Calculated properties

Ga3In2NSb4 (space group R3m) / r²SCAN / volume 27.9 Å³ per atom
MgLaNi4 (space group F-43m), -1.5% biaxial strain in the (001) plane / GGA-PBEsol / volume 14.3 Å³ per atom
AgCo2Cu4Ni (space group Pmm2) / MACE-MPA-0 (machine-learned potential) / volume 12.4 Å³ per atom
C2PbSi7 (space group Imm2) / PET-OMat-S (machine-learned potential) / volume 16.3 Å³ per atom
AuBa6Mg (space group I4/mmm) / HSE / volume 51.6 Å³ per atom
Mg2Cd3ZnS6 (space group P2/m) / GGA-PBEsol / volume 18.6 Å³ per atom
CSi5 (space group P2/c) / r²SCAN / volume 16.3 Å³ per atom
AlLaNi (space group P-62m), (0001) in-plane biaxial strain of +0.8% / GGA-PBEsol / volume 19.5 Å³ per atom